Simulation summary

Calculations on gaseous Sc(SMe)3 with PBE0-D3(BJ) yield a min. d(Sc-S) (central atom–ligand) of 2.363 Å, a longest Sc–S distance from central atom to ligand of 2.393 Å, an IAO atomic charge at the Sc center of 1.14 e and a Bader charge of the central Sc atom of 1.84 e.